DFT-r2SCAN predicts that Ti4Ta2Nb2Mo (P-1) has a ρλ figure of merit along the worst transport axis of 11.6 ×10⁻¹⁶ Ω m².